amorphous In-Ga-Zn oxide (In:Ga:Zn = 4:2:3), O atom (neighbours Ga at 1.86 Å (which has 4 O), Ga at 1.90 Å (4 O), In at 2.18 Å (5 O); 2.46 Å from the defect) at an O vacancy (charge 0; the missing O was bonded to 3 In; nearest metals In at 1.6 Å, In at 2.0 Å, In at 2.2 Å, Ga at 3.0 Å and Zn at 3.2 Å)
functional: LAK ΔSCF on r²SCAN geometries
remark: not checked against measurements; a learned potential made the glass
core-level O 1s binding-energy shift (relative to its element's mean in the defect-free film): 0.36 eV

amorphous In-Ga-Zn oxide (In:Ga:Zn = 5:1:3), O atom (neighbours In at 2.13 Å (which has 6 O), In at 2.25 Å (5 O), In at 2.28 Å (6 O), In at 2.30 Å (6 O)), defect-free, quenched sample 2
functional: HSE06 ΔSCF on r²SCAN geometries
remark: not checked against measurements; a learned potential made the glass
core-level O 1s binding-energy shift (relative to its element's mean in the defect-free film): -0.59 eV

adsorbate-free W(110), O atom (bonded to C, and to 2 W of the surface) of intact adsorbed acetic acid, surface concentration Γ = 0.88 nm⁻²
functional: RPBE ΔSCF on r²SCAN+rVV10 geometries
remark: not checked against measurements; at best metastable, as a reacted form is lower
core-level O 1s binding-energy shift (relative to O bonded to C in gaseous AcOH, after adding the adsorbate-free surface's work function): -1.80 eV

amorphous oxide with a metal composition of In:Ga:Zn = 1:1:2, O atom (of a hydroxyl; neighbours Ga at 1.87 Å (which has 4 O), Zn at 1.93 Å (4 O); H at 1.012 Å; 1.01 Å from the defect) at interstitial H (charge +1; as a hydroxyl; nearest metals Zn at 2.3 Å, Ga at 2.4 Å, Ga at 2.7 Å, Zn at 2.9 Å and Zn at 3.1 Å)
functional: HSE06 ΔSCF on r²SCAN geometries
remark: a learned potential made the glass; includes a lasting rearrangement of the glass; without the cell's charged background, about 0.2 eV higher per unit of positive charge
core-level O 1s binding-energy shift (relative to its element's mean in the defect-free film): 1.47 eV